First-principles data

formula; space group; method; result
Zn2CaGe2; P4/nmm; r2SCAN; "nearest-neighbour Zn–Ge distance 2.41 angstrom; nearest-neighbour Ca–Ge distance 3.23 angstrom"
PtK2H4; P4_2/mnm; r2SCAN; "nearest-neighbour Pt–H distance 1.65 angstrom; nearest-neighbour K–H distance 2.82 angstrom"
Pd9MnNb2; P4/mmm; r2SCAN; "nearest-neighbour Nb–Pd distance 2.69 angstrom; minimum Pd–Pd interatomic distance 2.75 angstrom; nearest-neighbour Mn–Pd distance 2.78 angstrom"
GaFrO2; Ima2; r2SCAN; "nearest-neighbour Ga–O distance 1.84 angstrom; nearest-neighbour Fr–O distance 3.13 angstrom"
FeRhAs6; C2/m; r2SCAN; "nearest-neighbour Fe–As distance 2.37 angstrom; nearest-neighbour Rh–As distance 2.43 angstrom"
Sc11Ag4In9; Cmmm; r2SCAN; "nearest-neighbour Sc–Ag distance 2.83 angstrom; nearest-neighbour Ag–In distance 2.97 angstrom; nearest-neighbour Sc–In distance 3.07 angstrom"
Mo3Zr2Ge4; P2_1/c; r2SCAN; "nearest-neighbour Mo–Ge distance 2.52 angstrom; nearest-neighbour Zr–Ge distance 2.76 angstrom"
PuClF2; Cmcm; r2SCAN+U; "nearest-neighbour Pu–F distance 2.40 angstrom; nearest-neighbour Pu–Cl distance 2.84 angstrom"
Rh5Ho8C12; C2/m; r2SCAN; "minimum C–C interatomic distance 1.29 angstrom; nearest-neighbour Rh–C distance 1.95 angstrom; nearest-neighbour Ho–C distance 2.33 angstrom"
KNd3Te8; P21/c; r2SCAN+rVV10; "minimum Te–Te interatomic distance 2.85 angstrom; nearest-neighbour Nd–Te distance 3.21 angstrom; nearest-neighbour K–Te distance 3.53 angstrom"
Y5SnSe5; C2/m; r2SCAN+rVV10; "nearest-neighbour Y–Se distance 2.84 angstrom; nearest-neighbour Y–Sn distance 2.91 angstrom"
Al3CuSe5; P1; r2SCAN; "nearest-neighbour Al–Se distance 2.36 angstrom; nearest-neighbour Cu–Se distance 2.41 angstrom"
AuRbF2; P6_3/mmc; r2SCAN; "nearest-neighbour Au–F distance 1.98 angstrom; nearest-neighbour Rb–F distance 2.78 angstrom"
AgCu2Pd5Ca2; P4/mbm; r2SCAN; "nearest-neighbour Pd–Cu distance 2.51 angstrom; nearest-neighbour Ca–Cu distance 2.68 angstrom; nearest-neighbour Pd–Ag distance 2.82 angstrom"
Mn8VHf3; Cm; r2SCAN; "minimum Mn–Mn interatomic distance 2.46 angstrom; nearest-neighbour V–Mn distance 2.85 angstrom; nearest-neighbour Hf–Mn distance 2.86 angstrom"
Al5IrPa; P4/mmm; r2SCAN; "nearest-neighbour Ir–Al distance 2.54 angstrom; minimum Al–Al interatomic distance 2.69 angstrom; nearest-neighbour Pa–Al distance 3.01 angstrom"
TlNaKSb; F-43m; r2SCAN+rVV10; "nearest-neighbour K–Na distance 3.41 angstrom; nearest-neighbour K–Tl distance 3.41 angstrom; nearest-neighbour Na–Sb distance 3.41 angstrom"
AuBa2Ge3; Fmmm; r2SCAN; "minimum Ge–Ge interatomic distance 2.51 angstrom; nearest-neighbour Au–Ge distance 2.57 angstrom; nearest-neighbour Ba–Ge distance 3.51 angstrom; nearest-neighbour Ba–Au distance 3.56 angstrom"
TiTe (titanium monotelluride); P-6m2; r2SCAN; nearest-neighbour Ti–Te distance 2.79 angstrom
Y3RhCu2; P-3m1; r2SCAN; "nearest-neighbour Y–Cu distance 2.97 angstrom; nearest-neighbour Y–Rh distance 2.97 angstrom"
CrMnFe2; Immm; r2SCAN; "nearest-neighbour Cr–Mn distance 2.48 angstrom; minimum Fe–Fe interatomic distance 2.48 angstrom"
C8H2O4Cl4; P21/c; r2SCAN+rVV10; "nearest-neighbour H–O distance 1.01 angstrom; nearest-neighbour C–O distance 1.22 angstrom; minimum C–C interatomic distance 1.39 angstrom; nearest-neighbour C–Cl distance 1.71 angstrom"
K3Ce2HoS6; C2/m; r2SCAN+rVV10; "nearest-neighbour Ho–S distance 2.76 angstrom; nearest-neighbour Ce–S distance 2.86 angstrom; nearest-neighbour K–S distance 3.17 angstrom"
NaTlSr2Br6; R3; r2SCAN+rVV10; "nearest-neighbour Na–Br distance 2.97 angstrom; nearest-neighbour Sr–Br distance 3.00 angstrom; nearest-neighbour Tl–Br distance 3.20 angstrom"
AsIO5; Cc; r2SCAN; "nearest-neighbour As–O distance 1.68 angstrom; nearest-neighbour I–O distance 1.75 angstrom"
AlPd8V2; C2/m; r2SCAN; "nearest-neighbour Pd–Al distance 2.65 angstrom; nearest-neighbour V–Pd distance 2.66 angstrom"
Al3PtSr; Pnma; r2SCAN; "nearest-neighbour Pt–Al distance 2.44 angstrom; nearest-neighbour Sr–Al distance 3.21 angstrom"
Ag3InBr2Cl6; C2/m; r2SCAN+rVV10; "nearest-neighbour In–Cl distance 2.45 angstrom; nearest-neighbour Ag–Cl distance 2.53 angstrom; nearest-neighbour Ag–Br distance 2.65 angstrom"
Sc8AsTe4Se3; R-3m; r2SCAN; "nearest-neighbour Sc–As distance 2.66 angstrom; nearest-neighbour Sc–Se distance 2.70 angstrom; nearest-neighbour Sc–Te distance 2.98 angstrom"
C10H11Br3N4NiO; P-1; r2SCAN+rVV10; "nearest-neighbour H–Br distance 2.25 angstrom; nearest-neighbour Ni–Br distance 2.52 angstrom"
GaNiLa3; C2/m; r2SCAN; "minimum Ga–Ga interatomic distance 2.52 angstrom; minimum Ni–Ni interatomic distance 2.62 angstrom; nearest-neighbour La–Ni distance 2.88 angstrom; minimum La–La interatomic distance 3.13 angstrom"
Cu2SrSiP; I4mm; r2SCAN; "nearest-neighbour Si–P distance 2.36 angstrom; nearest-neighbour Cu–Si distance 2.40 angstrom; nearest-neighbour Sr–P distance 3.12 angstrom"